r2SCAN+D3(BJ) run on Bi3SbSe2Te4 (space group R3m, #160), +1.5% uniaxial strain along [1-100] finished: lowest optical phonon at the zone centre (negative if imaginary) = 15.84 cm⁻¹